Computed values

HSE06-D3//r2SCAN+rVV10 predicts that CF adsorbed on α-quartz SiO2(0001) with 9.7 geminal silanols per nm² (coverage 0.70 per nm², reacted: CHOF (with OH from the surface, on Si)) (remark: the same calculation in r2SCAN+rVV10 missed its lab check; other products may be lower) has a ΔE_ads, reactive, from the gas phase (exothermic < 0) of -1.85 eV.
rev-vdW-DF2//r2SCAN+rVV10 predicts that SiH2 adsorbed on Si(100)-(2×1), with one H on each dimer atom (coverage 0.85 per nm², reacted: its Si on 2 Si, inserted into a surface bond, and in the surface 1 Si-Si bond opened) (remark: not checked against measurements; other products may be lower) has a ΔE_ads, reactive, from the gas phase (exothermic < 0) of -2.96 eV.
rev-vdW-DF2//r2SCAN+rVV10 gives HfI4 on F-terminated monoclinic HfO2(-111), 18.3 F per nm² (coverage 0.76 per nm², reacted: split into HfI3 (on F) and I (on Hf), 1 Hf-I bond opened) (remark: not checked against measurements; the surface is metastable, as it has a lower form; other products may be lower) a ΔE_ads, reactive, from the gas phase (exothermic < 0) of -1.03 eV.
rev-vdW-DF2 gives AlMeCl2 adsorbed on bare Ru(0001) (coverage 0.99 per nm², reacted: split into AlCH3Cl (on Ru) and Cl (on Ru), 1 Al-Cl bond opened) (remark: the same calculation in r2SCAN+rVV10 missed its lab check; counts from the monomer, though the vapour can be largely dimers; other products may be lower) a ΔE_ads, reactive, from the gas phase (exothermic < 0) of -2.56 eV.
r2SCAN+rVV10 gives HCOOH on bare CoSi2(111) terminated by a Si-Co-Si trilayer (coverage 0.91 per nm², reacted: split into OH (on Si) and CHO (on Co and Si), 1 C-O bond opened) (remark: not checked against measurements; other products may be lower) a ΔE_ads, reactive, from the gas phase (exothermic < 0) of -1.87 eV.
HSE06-D3//r2SCAN+rVV10 gives HI on the bare p(2×2)-reconstructed Ge(100) surface with buckled dimers (coverage 0.78 per nm², reacted: split into I (on Ge) and H (on Ge), 1 I-H bond opened) (remark: the same calculation in r2SCAN+rVV10 missed its lab check) a ΔE_ads, reactive, from the gas phase (exothermic < 0) of -2.35 eV.
rev-vdW-DF2//r2SCAN+rVV10 gives SiH4 on clean β-Ga2O3(010) (coverage 0.73 per nm², reacted: split into SiH3 (on O) and H (on Ga), 1 Si-H bond opened) (remark: not checked against measurements; the surface is metastable, as it has a lower form; other products may be lower) a ΔE_ads, reactive, from the gas phase (exothermic < 0) of -2.13 eV.
ωB97M-V//r2SCAN+rVV10 predicts that acetylacetone (enol) adsorbed on fluorinated bixbyite In2O3(111), with 3.4 bridging F per nm² (coverage 0.56 per nm², reacted: split into C5H7O2 (on In) and H (on O), 1 O-H bond opened) (remark: not checked against measurements; other products may be lower) has a ΔE_ads, reactive, from the gas phase (exothermic < 0) of -2.00 eV.
rev-vdW-DF2//r2SCAN+rVV10 gives trisilylamine adsorbed on bare rutile SnO2(110) (coverage 0.78 per nm², reacted: split into Si3NH8 (on O) and H (on O), 1 Si-H bond opened) (remark: not checked against measurements; electrons probably enter the slab's conduction band, so it's sensitive to the cell and method; depends on the slab's thickness; other products may be lower) a ΔE_ads, reactive, from the gas phase (exothermic < 0) of -3.97 eV.
rev-vdW-DF2//r2SCAN+rVV10 gives HF on GaN(10-10) with full NH2 coverage of the top Ga atoms and full H coverage of the top N atoms (one per atom) (coverage 1.01 per nm², reacted: split into F (unbound) and H (on N), 1 F-H bond opened) (remark: not checked against measurements; other products may be lower) a ΔE_ads, reactive, from the gas phase (exothermic < 0) of -1.10 eV.
HSE06-D3//r2SCAN+rVV10 gives HBr on hydroxylated α-Al2O3(0001) with 15.3 bridging OH per nm² (coverage 0.73 per nm², reacted: split into Br (unbound) and H (on O), 1 Br-H bond opened) (remark: not checked against measurements; other products may be lower) a ΔE_ads, reactive, from the gas phase (exothermic < 0) of -1.26 eV.
rev-vdW-DF2 predicts that atomic N/RuO2(110), clean surface (coverage 0.85 per nm², reacted: NO (with O from the surface, on Ru)) (remark: the same calculation in r2SCAN+rVV10 missed its lab check; other products may be lower) has a ΔE_ads, reactive, from the gas phase (exothermic < 0) of -4.63 eV.